crystal	symmetry	case	functional	result
ferrous niobate (FeNb<sub>2</sub>O<sub>6</sub>)	C2/m, monoclinic	(001) slab, 11.9 Å film	r2SCAN	net spin moment 0.44 μ_B/atom
Tl5F3Br2	C2/m	S substituting for Br, 16.7% S	PBEsol	unit cell dimension a 14.36 angstrom; b 4.261 angstrom; lattice parameter c 9.845 angstrom; average nearest-neighbor distance at the 7-coordinate dopant site 3.131 angstrom; relative variation of the volume per atom -5.713 %
ordered In<sub>0.6</sub>Al<sub>0.4</sub>Sb(100) surface	I-4m2, tetragonal	6.8 Å film	r²SCAN+D3(BJ)	surface energy γ 0.66 J/m²
SrGa2Te4	Cccm	-	r2SCAN	B<sub>0</sub> 26 GPa